First-principles data

crystal; symmetry; case; functional; remark; result
α-quartz germania; -; Hf_Ge-Al_Ge; HSE06; the host may rearrange around Al_Ge–Hf_Ge(+1); Eb for Fermi level at the host's own trapped hole's level (> 0 is attractive) -0.09 eV
α-beryllium oxide; -; point defect Ga_Be; HSE06; -; "(+/-) thermodynamic transition level above the valence band edge 7.03 eV; (+/-) thermodynamic transition level below the conduction band edge 2.54 eV; (-/3-) thermodynamic transition level above the valence band edge 8.74 eV; (-/3-) thermodynamic transition level below the conduction band edge 0.83 eV"
Yb-123 (Cu3YbBa2O7); -; (011) surface plane, outermost layer O, subsurface O and YbCu; r2SCAN; -; E_vac − EF 5.51 eV
Bi2FeAl3O9; Pbam; random alloy; HSE06; -; calculated band-gap energy 3.95 eV